Zr₂TiNb₂N₅ in I4mm by DFT-HSE06 (remark: doubtful) → electronic density of states near the Fermi level (within about 0.2 eV) 0.344 states/eV per atom
YbCr2Si2 in I4/mmm, (100) surface, 7.4 Å film by DFT-r2SCAN (remark: doubtful) → surface energy σ 1.32 J/m²
CaMnF6 in C2/m, (010) surface, 14.3 Å film by r²SCAN+rVV10 → ionization potential 8.15 eV
ZnAlNO in Pca21, (100) surface, 8.2 Å film by HSEsol → computed smallest valence-to-conduction band gap at the same k-point 3.141 eV
sanguite (KCuCl₃), (010) surface, thickness t = 13.7 Å by DFT-PBEsol (remark: not the ground state) → largest single-site spin moment (m_max) 0.489 μB
Mn2AuS4 in Fd-3m, Bi substituting for Au, 1 in 4 by MS-B86bl → electronic density of states near the Fermi level (within about 0.4 eV) 0.450 states/eV per atom, spin polarisation near the Fermi level -80.70 %, M_tot per cell 18 μB, largest single-site spin moment (m_max) 2.330 μB
RuWNiCuAl₄ in Fmm2 by DFT-r2SCAN → average bond length from W to its 14 closest atoms 2.794 Å
Ni₅In(100) surface in Cmmm, thickness t = 7.3 Å by DFT-PBEsol → average nearest-neighbor distance ⟨dNN⟩ 2.423 Å, vertical distance between the film's topmost and bottommost nuclei 6.039 Å, shortest interatomic distance 2.349 Å
Zr₃FeAl₃Si₂(101̄0) surface in P6̄2m, thickness t = 5.7 Å by DFT-r2SCAN → electronic density of states near the Fermi level (within about 0.2 eV) 0.561 states/eV per atom
AuAg₂(100) surface in Immm, thickness t = 10.0 Å by PBEsol+D3 → work function 4.60 eV
HfTe₃ in P1̄ by rev-vdW-DF2 → electronic density of states near the Fermi level (within about 0.4 eV) 0.350 states/eV per atom
Rh₈Ni(001) surface in I4/mmm, thickness t = 5.6 Å by DFT-PBEsol → work function 5.05 eV